ωB97X-D3(BJ) gives gaseous TiOI⁺ (singlet, cation of: iodooxotitanium) a harmonic wavenumber (mode 1 of 3 in ascending order) of 191 cm-1, a harmonic wavenumber (mode 2 of 3 in ascending order) of 369 cm-1 and a harmonic wavenumber (mode 3 of 3 in ascending order) of 1190 cm-1. DFT (PBEsol) predicts that the band of the umbrella of CH3 bonded to N (mixed with the antisymmetric deformation of CH3 bonded to N; 7 modes per cell) at the reacting site after the step Si-H* + Hf(NMe2)4 → Si-Hf(NMe2)3* + HNMe2 on hydrogen-terminated Si0.5Ge0.5(100) (2×1 reconstruction, one hydrogen atom at each end of every dimer) (1.2 nm² supercell) (remark: one random arrangement of the alloy; the product may have lower forms) has a harmonic wavenumber (intensity-weighted mean) of 1382 cm-1.